Formula  Symmetry  System  Method  Remark  Result
Ca₄Si₆BC  #146  -  GGA-PBE  -  enthalpy of formation -0.19 eV per atom
MgZn₄S₅  #44  (100) facet, thickness t = 3.8 Å  r2SCAN+D4  doubtful: it includes the strain energy of another functional's geometry  surface energy γ 0.56 J/m²
KCuH₃  #140  Y-for-K substitution, site fraction 1/8  GGA-PBE  doubtful: it includes the strain energy of another functional's geometry  energy of substitution -2.18 eV
L10 NiPt  -  (110) facet, thickness t = 13.3 Å  GGA-PBEsol  -  average nearest-neighbor distance 2.576 angstrom; distance between the top and bottom atomic planes of the slab 11.34 angstrom; minimum atomic pair distance r_min 2.539 angstrom